First-principles data

* Li2CdGeF8 (Cmmm): DFT (r2SCAN) heat of formation -2.78 eV/atom